Q: What does r²SCAN give for magnesium sesquicarbide in #12?
A: The hole mass (at 27° from the normal to the ab plane) is 0.59 m_e, the hole mass (along b) is 2.1 m_e and the hole mass (at 27° from a) is 4.1 m_e.

Task: estimate the r²SCAN result for SmSbO4 in P21/c.
Answer: hole mass (along b) 4.5 m_e, hole mass (at 2° from the normal to the ab plane) 6.4 m_e and hole mass (at 2° from a) 17 m_e

Q: What does r²SCAN+rVV10 give for BaCu2SnSeS3 in #1?
A: The hole mass (at 8° from c) is 0.51 m_e, the hole mass (at 18° from the normal to the bc plane) is 2.2 m_e and the hole mass (at 20° from the normal to the ac plane) is 7.0 m_e.

Task: estimate the r²SCAN+U result for CeZrMoO6 in #102.
Answer: hole mass (in the ab plane) 4.8 m_e and hole mass (along c) 5.6 m_e

Task: estimate the r²SCAN+U+rVV10 result for CsRbCoBr4 in #11.
Answer: hole mass (along b) 2.3 m_e, hole mass (at 3° from a) 6.3 m_e and hole mass (at 3° from the normal to the ab plane) 20 m_e

Q: What does r²SCAN+rVV10 give for Li3PmHo2Te6 in #12?
A: The hole mass (normal to the ab plane) is 0.27 m_e, the hole mass (along b) is 1.2 m_e and the hole mass (along a) is 1.2 m_e.

Q: What does r²SCAN+rVV10 give for Cs5Nb2S4Cl9 in #71?
A: The hole mass (along a) is 0.94 m_e.

Q: What does r²SCAN+rVV10 give for K2IBr in #59?
A: The hole mass (along a) is 0.81 m_e, the hole mass (along b) is 4.2 m_e and the hole mass (along c) is 27 m_e.

Task: estimate the r²SCAN+rVV10 result for BSeF in #156.
Answer: hole mass (in the ab plane) 0.37 m_e and hole mass (along c) 26 m_e

Q: What does r²SCAN+rVV10 give for C7H7ClN4 in #14?
A: The hole mass (at 2° from the normal to the ab plane) is 3.2 m_e and the hole mass (at 2° from a) is 16 m_e.

Task: estimate the r²SCAN+rVV10 result for K3GeTe3 in #15.
Answer: hole mass (along b) 2.5 m_e, hole mass (at 25° from the normal to the ab plane) 2.5 m_e and hole mass (at 5° from [10−1]) 4.0 m_e

Q: What does r²SCAN+rVV10 give for NaLiTlBr3 in #11?
A: The hole mass (at 3° from a) is 0.77 m_e, the hole mass (along b) is 2.7 m_e and the hole mass (at 3° from the normal to the ab plane) is 16 m_e.